{"formula": "CaPbF6", "sg": "Fm-3m", "case": "at 4 GPa", "xc": "evGW0@PBEsol", "calculated band gap [eV]": 8.2}